Q: What does PBEsol give for hexagonal CuYMg (space group No. 189)?
A: The density of states within about 0.4 eV of the Fermi level is 0.847 states/eV per atom.